Calculated properties

ordered In0.5Ga0.5Te [No. 187], Pb on the Ga site, site fraction 1/8 by MACE-MPA-0+D3(BJ) (machine-learned potential) -> substitution energy 0.78 eV